Computed values

## hexagonal lanthanum oxide (P-3m1, no. 164), point defect Co_La, spin state with total moment 4 μB for defect charge 0 and 3 μB for defect charge -1
r²SCAN results
remark: the host also self-traps holes; from an extrapolated curve; such barriers missed their lab check, and real ones can be far lower
classical capture barrier from the configuration-coordinate curves (hole capture at charge -1): 0.13 eV

## C (carbon) (Fd-3m, no. 227), Ge_C-H_i associate, spin state with total moment 0 μB for defect charge +1 and 1 μB for defect charge 0
r²SCAN results
remark: it has rearranged away from the named sites; the pair isn't bound at some charges; from an extrapolated curve; such barriers missed their lab check, and real ones can be far lower
classical capture barrier from the configuration-coordinate curves (electron capture at charge +1): 2.25 eV

## diamond cubic silicon, F_i-O_i associate, total spin moment of 1 μB in the 0 charge state and 0 μB in the -1 charge state, with a metastable structure in the 0 charge state
r²SCAN results
remark: one charge is never the lowest (negative U); from an extrapolated curve; such barriers missed their lab check, and real ones can be far lower
classical capture barrier from the configuration-coordinate curves (hole capture at charge -1): 0.02 eV

## cubic zinc selenide, point defect Ge_Zn, spin state with total moment 0 μB for defect charge +2 and 1 μB for defect charge +1
HSE results
remark: from an extrapolated curve; such barriers missed their lab check, and real ones can be far lower
classical capture barrier from the configuration-coordinate curves (electron capture at charge +2): 0.28 eV

## zinc-blende cadmium telluride, point defect Ge_Cd, spin state with total moment 0 μB for defect charge +2 and 1 μB for defect charge +1
r²SCAN results
remark: from an extrapolated curve; such barriers missed their lab check, and real ones can be far lower
classical capture barrier from the configuration-coordinate curves (electron capture at charge +2): 0.29 eV

## β-Ga2O3 (C2/m), Li on Ga's site next to a vacancy of O, on the O site with 3 Ga neighbours at a mean 1.91 Å and the Ga site with 6 O neighbours at a mean 2.00 Å, net spin 1 μB at charge -1 and 0 μB at charge -2, in a metastable form at charge -2
HSE results
remark: one charge is never the lowest (negative U); such barriers missed their lab check, and real ones can be far lower
classical capture barrier from the configuration-coordinate curves (electron capture at charge -1): 0.13 eV
Marcus capture barrier (electron capture at charge -1): 0.12 eV

## monoclinic ZrO2 (P21/c), interstitial Zr, net spin 0 μB at charge +4 and 1 μB at charge +3
r²SCAN results
remark: from an extrapolated curve; such barriers missed their lab check, and real ones can be far lower
classical capture barrier from the configuration-coordinate curves (electron capture at charge +4): 0.52 eV

## polar orthorhombic hafnium oxide (Pca21, no. 29), point defect O_i, spin state with total moment 0 μB for defect charge 0 and 1 μB for defect charge -1
HISS results
remark: a lower electronic state was found; one charge is never the lowest (negative U); such barriers missed their lab check, and real ones can be far lower
classical capture barrier from the configuration-coordinate curves (hole capture at charge -1): 0.00 eV